Task: estimate the r²SCAN result for ZrNi4As2 (001) (P42/mnm) (9.3 Å thin film) (remark: doubtful: it includes the strain energy of another functional's geometry).
Answer: surface energy 1.76 J/m2

Q: What does PET-OMat-S (machine-learned potential) give for the (111) surface of L12 TiPt3 (Pm-3m) (6.8 Å film)?
A: The surface energy is 1.68 J/m2.

Q: What does SevenNet-0+D3(BJ) (machine-learned potential) give for the (111) surface plane of cubic potassium hexabromoplatinate(IV) (6.1 Å thin film)?
A: The surface energy is 0.17 J/m2.

Task: estimate the PBEsol result for Li3Ag2 (110) (P4/mmm) (4.5 Å thin film).
Answer: surface energy 0.66 J/m2

Task: estimate the PBE result for ordered AlP0.5As0.5 (11-20) (P3m1) (7.9 Å thin film).
Answer: surface energy 0.69 J/m2

Q: What does PBEsol give for β-tin (100) (5.9 Å thin film) (remark: doubtful: it includes the strain energy of another functional's geometry)?
A: The surface energy is 0.43 J/m2.
In the lab, Sn (I41/amd) shows a mean surface energy of 0.685 J/m² (in Sn vapour, wire stretching).

Task: estimate the MACE-MPA-0 (machine-learned potential) result for Ti2MoAl (110) (Fm-3m) (6.7 Å thin film).
Answer: surface energy 1.95 J/m2

Task: estimate the LDA result for the (010) surface plane of SiO2 (silica) (Pna21) (7.1 Å thin film) (remark: doubtful: it includes the strain energy of another functional's geometry).
Answer: surface energy 2.07 J/m2
In the lab, SiO2 (amorphous) shows a mean surface energy of 0.259 J/m² (296 K, surface in air, HF solution calorimetry).